Task: estimate the r2SCAN meta-GGA result for Li3CuS8 (R-3, rhombohedral).
Answer: ρλ figure of merit 17.5 10⁻¹⁶ Ω m², ρ_0λ along the optimal transport axis 17.4 10⁻¹⁶ Ω m², resistivity scaling figure of merit ρ_0 × λ (worst axis) 17.5 10⁻¹⁶ Ω m² and majority-minus-minority spin polarisation of the current 0.00 %

Task: estimate the r2SCAN meta-GGA result for Li3GaGe2 (Cmcm, orthorhombic).
Answer: ρλ figure of merit 15.9 10⁻¹⁶ Ω m², ρ_0λ along the optimal transport axis 7.8 10⁻¹⁶ Ω m², resistivity scaling figure of merit ρ_0 × λ (worst axis) 35.1 10⁻¹⁶ Ω m² and majority-minus-minority spin polarisation of the current 0.00 %

Task: estimate the r2SCAN meta-GGA result for Sc7Ti4N12 (P-1, triclinic).
Answer: ρλ figure of merit 40.3 10⁻¹⁶ Ω m², ρ_0λ along the optimal transport axis 29.2 10⁻¹⁶ Ω m², resistivity scaling figure of merit ρ_0 × λ (worst axis) 63.5 10⁻¹⁶ Ω m² and majority-minus-minority spin polarisation of the current 0.00 %

Q: What does r2SCAN+rVV10 give for Rb3AgAu3 (Cmcm, orthorhombic)?
A: The ρλ figure of merit is 32.8 10⁻¹⁶ Ω m², the ρ_0λ along the optimal transport axis is 17.8 10⁻¹⁶ Ω m², the resistivity scaling figure of merit ρ_0 × λ (worst axis) is 76.0 10⁻¹⁶ Ω m² and the majority-minus-minority spin polarisation of the current is 0.00 %.